DFT results

SnPtS2Se2 (C2/m), sheet, 1 layer
functional: PBE+D3(BJ)
electron affinity (EA): 4.68 eV

Al2PAs (R3m), (11-20) surface, 11.8 Å film
functional: vdW-DF-cx
electron affinity (EA): 4.33 eV